Computed values

| Compound | Space group | Case | Functional | Remark | Result |
|---|---|---|---|---|---|
| Cd3 Mg1 Se1 Te3 | P3m1, trigonal | - | MN15-L | - | hole mass (harmonic mean over directions) 0.311 m_e; median energy of the optical transitions 4.774 eV |
| S1 Se1 Te1 Zn3 | Imm2, orthorhombic | +3% axial strain along [010] at fixed cross-section | r2SCAN | - | hole mass (harmonic mean over directions) 0.293 m_e; energy relative to the unstrained cell 6.702 meV/atom; uniaxial stress, positive in tension 3.065 GPa |
| Nb2 O10 Ta1 V1 | Cm, monoclinic | external pressure of 8 GPa | PBEsol | - | hole mass (harmonic mean over directions) 1.779 m_e |
| C₄H₄N₈ | P2₁/c, monoclinic | - | HSE06+D3(BJ) | doubtful | hole mass (harmonic mean over directions) 3.043 m_e |
| As1 Be1 P1 Sn1 | Cc, monoclinic | - | r2SCAN | - | hole mass (harmonic mean over directions) 0.214 m_e; shear modulus (Hill average) 50.77 GPa; Young's modulus (Hill average) 123.8 GPa; Poisson's ratio (Hill average) 0.219; longitudinal speed of sound in a polycrystal 5.527 km/s |
| As1 F1 O1 | P2₁, monoclinic | (010) in-plane biaxial strain of +1%, no out-of-plane cell relaxation | rev-vdW-DF2 | - | hole mass (harmonic mean over directions) 1.919 m_e; energy relative to the unstrained cell -0.157 meV/atom; mean in-plane stress, positive in tension 0.316 GPa |
| LiBaYICl5 | P1 | - | TASK | doubtful | hole mass (harmonic mean over directions) 4.764 m_e |
| vacancy-ordered double perovskite Rb₂SeBr₆ | Fm3̄m, cubic | - | TASK | - | hole mass (harmonic mean over directions) 2.252 m_e |